| Formula | Space group | System | Method | Remark | Result |
|---|---|---|---|---|---|
| Rh | Fm-3m, no. 225 | (111) cleavage through a layer of substitutional Ca on Rh sites, 4.0 Ca atoms/nm² (1 per 4 primitive surface cells), charge-neutral supercell, cleaved between atomic layers 2.19 Å apart | r²SCAN | r2SCAN probably overstates the clean faces' magnetism | traction at a rigid opening displacement of 0.25 Å 23.8 GPa; traction at a rigid opening displacement of 0.45 Å 28.6 GPa; traction at a rigid opening displacement of 0.5 Å 28.7 GPa; traction at a rigid opening displacement of 0.65 Å 27.7 GPa; traction at a rigid opening displacement of 0.9 Å 23.4 GPa; traction at a rigid opening displacement of 1.4 Å 14.0 GPa |
| Si | Fd-3m, no. 227 | decohesion at a (111) layer of interstitial nickel atoms, 1.95 Ni atoms/nm² (1 per 4 primitive surface cells), charge-neutral supercell, cleaved between atomic layers 2.36 Å apart | r²SCAN | - | traction at a rigid opening displacement of 0.25 Å 16.3 GPa; traction at a rigid opening displacement of 0.45 Å 20.0 GPa; traction at a rigid opening displacement of 0.56 Å 20.5 GPa; traction at a rigid opening displacement of 0.65 Å 20.2 GPa; traction at a rigid opening displacement of 0.9 Å 18.7 GPa; traction at a rigid opening displacement of 2.2 Å 4.48 GPa |